Computed values

a collision-limit estimate on r2SCAN-D4//PBE0-D3(BJ) gives the gas-phase reaction [GaI3]2 → 2 GaI3 (remark: not checked against measurements) a maximum possible log10 k∞ at 200 °C, k∞ in s⁻¹ of 11.2 and a maximum possible log10 k∞ at 300 °C, k∞ in s⁻¹ of 12.6.
a collision-limit estimate on CCSD(T)//PBE0-D3(BJ) predicts that the gas-phase reaction Mg(NEtMe)2 → Mg(NEtMe) + NEtMe (remark: not checked against measurements) has a maximum possible log10 k∞ at 200 °C, k∞ in s⁻¹ of -13.0, a maximum possible log10 k∞ at 300 °C, k∞ in s⁻¹ of -7.3 and a maximum possible log10 k∞ at 400 °C, k∞ in s⁻¹ of -3.2.
a collision-limit estimate on ωB97M-V//PBE0-D3(BJ) predicts that the gas-phase reaction InF3(py) → InF3 + pyridine (py: pyridine) (remark: not checked against measurements) has a maximum possible log10 k∞ at 200 °C, k∞ in s⁻¹ of 0.2, a maximum possible log10 k∞ at 300 °C, k∞ in s⁻¹ of 3.1 and a maximum possible log10 k∞ at 400 °C, k∞ in s⁻¹ of 5.2.
a collision-limit estimate on ωB97M-V//PBE0-D3(BJ) predicts that the gas-phase reaction Zr(OMe)3(OEt) → Zr(OMe)3 + OEt (remark: not checked against measurements) has a maximum possible log10 k∞ at 200 °C, k∞ in s⁻¹ of -31.4, a maximum possible log10 k∞ at 300 °C, k∞ in s⁻¹ of -22.3 and a maximum possible log10 k∞ at 400 °C, k∞ in s⁻¹ of -15.9.
a collision-limit estimate on ωB97M-V//PBE0-D3(BJ) gives the gas-phase reaction NbBr2 → NbBr + Br (remark: not checked against measurements) a maximum possible log10 k∞ at 200 °C, k∞ in s⁻¹ of -29.5, a maximum possible log10 k∞ at 300 °C, k∞ in s⁻¹ of -21.6 and a maximum possible log10 k∞ at 400 °C, k∞ in s⁻¹ of -16.0.
a collision-limit estimate on r2SCAN-D4//PBE0-D3(BJ) gives the gas-phase reaction MoO2Cl2(NH2Me) → MoO2Cl2 + MeNH2 (remark: not checked against measurements) a maximum possible log10 k∞ at 200 °C, k∞ in s⁻¹ of 9.3, a maximum possible log10 k∞ at 300 °C, k∞ in s⁻¹ of 10.9 and a maximum possible log10 k∞ at 400 °C, k∞ in s⁻¹ of 12.0.
a collision-limit estimate on ωB97M-V//PBE0-D3(BJ) predicts that the gas-phase reaction Al2Cl6 → 2 AlCl3 (remark: not checked against measurements) has a maximum possible log10 k∞ at 200 °C, k∞ in s⁻¹ of 4.1, a maximum possible log10 k∞ at 300 °C, k∞ in s⁻¹ of 6.7 and a maximum possible log10 k∞ at 400 °C, k∞ in s⁻¹ of 8.4.
a collision-limit estimate on PBE0-D3(BJ) gives the gas-phase reaction TiEt(OMe)3 → TiEt(OMe)2 + OMe (remark: not checked against measurements) a maximum possible log10 k∞ at 200 °C, k∞ in s⁻¹ of -25.7, a maximum possible log10 k∞ at 300 °C, k∞ in s⁻¹ of -17.8 and a maximum possible log10 k∞ at 400 °C, k∞ in s⁻¹ of -12.2.
a collision-limit estimate on CCSD(T)//PBE0-D3(BJ) gives the gas-phase reaction CoCp(C2H4)(CO) → CoCp(CO) + C2H4 (remark: not checked against measurements; a large T1 diagnostic) a maximum possible log10 k∞ at 200 °C, k∞ in s⁻¹ of 3.2, a maximum possible log10 k∞ at 300 °C, k∞ in s⁻¹ of 6.0 and a maximum possible log10 k∞ at 400 °C, k∞ in s⁻¹ of 8.0.
a collision-limit estimate on r2SCAN-D4//PBE0-D3(BJ) predicts that the gas-phase reaction WFCl5 → WFCl4 + Cl (remark: not checked against measurements) has a maximum possible log10 k∞ at 200 °C, k∞ in s⁻¹ of -10.1, a maximum possible log10 k∞ at 300 °C, k∞ in s⁻¹ of -5.3 and a maximum possible log10 k∞ at 400 °C, k∞ in s⁻¹ of -1.9.
a collision-limit estimate on ωB97M(2)//PBE0-D3(BJ) predicts that the gas-phase reaction [BeI2]2 → 2 BeI2 (remark: not checked against measurements) has a maximum possible log10 k∞ at 200 °C, k∞ in s⁻¹ of 7.4, a maximum possible log10 k∞ at 300 °C, k∞ in s⁻¹ of 9.2 and a maximum possible log10 k∞ at 400 °C, k∞ in s⁻¹ of 10.5.
a collision-limit estimate on r2SCAN-D4//PBE0-D3(BJ) gives the gas-phase reaction W(CO)5(PEt3) → W(CO)5 + PEt3 (remark: not checked against measurements) a maximum possible log10 k∞ at 200 °C, k∞ in s⁻¹ of -5.4, a maximum possible log10 k∞ at 300 °C, k∞ in s⁻¹ of -1.0 and a maximum possible log10 k∞ at 400 °C, k∞ in s⁻¹ of 2.1.